| formula | symmetry | case | theory | remark | result |
|---|---|---|---|---|---|
| hexagonal SrCuSi | P63/mmc | - | r2SCAN meta-GGA | - | E_f -0.38 eV atom⁻¹ |
| tetragonal WOBr4 | I4/m | - | r2SCAN+rVV10 | - | nearest-neighbour bond length d(W–O) 1.88 Å; nearest-neighbour bond length d(W–Br) 2.46 Å |
| orthorhombic Hf5Rh6Au | Immm | - | r2SCAN meta-GGA | metallic, and in good metals electrons carry most of the heat | bulk-to-shear modulus ratio 3.60; longitudinal wave velocity 4.39 km/s; transverse wave speed cT 1.97 km/s; Debye-averaged speed of sound 2.23 km/s; Debye temperature (ΘD) 259 K; minimum lattice contribution to the thermal conductivity 0.71 W/m·K |
| CaYS2 | R-3m | - | r2SCAN meta-GGA | metallic, and in good metals electrons carry most of the heat | κel at 300 K from the Wiedemann–Franz relation 33 W/m·K; bulk-to-shear modulus ratio 1.50; longitudinal wave velocity 6.38 km/s; transverse wave speed cT 3.79 km/s; Debye-averaged speed of sound 4.19 km/s; Debye temperature (ΘD) 447 K; minimum lattice contribution to the thermal conductivity 0.99 W/m·K |
| monoclinic CsRb2Tl3Cl6 | C2/m | - | r2SCAN+rVV10 | - | nearest-neighbour bond length d(Tl–Cl) 3.11 Å; nearest-neighbour bond length d(Rb–Cl) 3.24 Å; nearest-neighbour bond length d(Cs–Cl) 3.36 Å |
| triclinic Sr2CoIrO6 | P-1 | 193Ir Mössbauer resonance | r2SCAN meta-GGA | - | ⟨δ⟩ relative to Ir metal 0.58 mm/s |
| tetragonal Cu2CmO4 | I41/a | - | r2SCAN+U | - | E_f -1.81 eV atom⁻¹ |
| Zr4IrPd | Cmmm | - | r2SCAN meta-GGA | - | Bader volume averaged over Zr sites 16.8 Å³; Bader volume averaged over Ir sites 26.4 Å³; Bader volume averaged over Pd sites 21.8 Å³ |
| Ti4Fe5Zn | P4/mmm | - | r2SCAN meta-GGA | - | average Bader charge of Ti 1.20 e; average Bader charge of Fe -0.92 e; average Bader charge of Zn -0.22 e |
| tetragonal Y3Zn2Al | P4/mmm | - | r2SCAN meta-GGA | - | C11 98.1 GPa; C12 45.1 GPa; C13 54.2 GPa; C33 92.4 GPa; C44 60.7 GPa; C66 56.6 GPa |
| orthorhombic La3RuPd2 | Cmmm | - | r2SCAN meta-GGA | - | EFG tensor eigenvalue Vzz for Ru -2.04 ×10²¹ V/m²; asymmetry parameter of the electric field gradient at Ru 0.71; abs(CQ) for Ru 22.7 MHz; highest nuclear quadrupole resonance frequency of ruthenium 6.31 MHz |
| monoclinic RbAgPuTeSe2 | P21/m | - | r2SCAN+rVV10 | - | E_f -1.22 eV atom⁻¹ |
| K3NiO2 | P42/mnm | - | r2SCAN meta-GGA | - | abs(CQ) for O 2.51 MHz; highest nuclear quadrupole resonance frequency of oxygen 0.739 MHz |
| orthorhombic K3CeP2 | Ibam | - | r2SCAN+rVV10 | - | E_above_hull 94 meV per atom; E_coh per atom 3.09 eV atom⁻¹; volumetric mass density 2.45 g/cc |
| orthorhombic C9H7FN2O | P212121 | - | r2SCAN+rVV10 | - | E_above_hull 292 meV per atom; E_coh per atom 5.15 eV atom⁻¹; volumetric mass density 1.61 g/cc |
| orthorhombic Ca2MnN3 | Cmce | - | r2SCAN meta-GGA | - | cell volume per atom 13.5 Å³ per atom |
| 6H-perovskite Ba3BiRu2O9 | - | - | r2SCAN meta-GGA | - | electron effective mass along a 15 m0; me*[010] 20 m0 |
| RhZnGe | I4/mmm | - | r2SCAN meta-GGA | - | net magnetic moment μ 0.00 μB per atom |
| rhombohedral Hf2AlN | R-3m | - | r2SCAN meta-GGA | - | ωp 4.46 eV; Fermi-surface rms average of vF 6.08 ×10⁵ m/s; electrical resistivity times electron MFP 15.7 ×10⁻¹⁶ Ω m²; min. plasma freq. 4.45 eV; Drude plasma energy (maximum over directions) 4.47 eV; resistivity scaling figure of merit ρλ for the best axis 15.1 ×10⁻¹⁶ Ω m² |
| tetragonal Ca2MnPt3Si4 | P-4m2 | - | r2SCAN meta-GGA | - | PDOS(EF) of calcium 3d orbitals per eV per atom of Ca 0.34; PDOS(EF) of manganese 3d orbitals per eV per atom of Mn 0.68; PDOS(EF) of platinum 5d orbitals per eV per atom of Pt 0.26; PDOS(EF) of silicon 3p orbitals per eV per atom of Si 0.42 |
| Mg4CoSn | Immm | - | r2SCAN meta-GGA | - | μ0M 0.10 T; spin polarization ratio at the Fermi level 54 % |
| Sc3Zr2Al | Cmmm | - | r2SCAN meta-GGA | - | PDOS(EF) of scandium 3d orbitals per eV per atom of Sc 0.72; PDOS(EF) of zirconium 4d orbitals per eV per atom of Zr 0.85; PDOS(EF) of aluminum 3p orbitals per eV per atom of Al 0.28 |
| Y3IrGa3Sn2 | P-62m | - | r2SCAN meta-GGA | - | R at λ = 450 nm 52 %; R at λ = 550 nm 53 %; R at λ = 633 nm 53 %; R at λ = 650 nm 54 % |
| Sc4InSbO | Cmcm | - | r2SCAN meta-GGA | - | theoretical bandgap energy 0.00 eV |